DFT results

Y3Ga3Cr2O12 [Ia-3d, #230]
functional: r2SCAN+U
Pugh's ratio B/G: 1.99
longitudinal speed of sound: 7.30 km/s
shear sound velocity: 4.01 km/s
average elastic wave velocity vm: 4.47 km/s
ΘD: 588 K
κ_min: 1.7 W/m-K

Eu3Al2As4 [C2/c, #15]
functional: r2SCAN+rVV10
Pugh's ratio B/G: 1.65
longitudinal speed of sound: 4.05 km/s
shear sound velocity: 2.34 km/s
average elastic wave velocity vm: 2.60 km/s
ΘD: 264 K
κ_min: 0.56 W/m-K